BaCaO₆Zr₂ [Pmm2] / SevenNet-l3i5 (machine-learned potential) / lowest optical phonon at the zone centre (negative if imaginary): -126.5 cm⁻¹